First-principles data

## ZrSSe, isolated sheet
HSE06@PBE results
calculated Eg: 1.50 eV

## ZrSi5C6 (P3m1), on the lattice of TiSi5C6
HSE03 results
calculated min. direct gap: 1.539 eV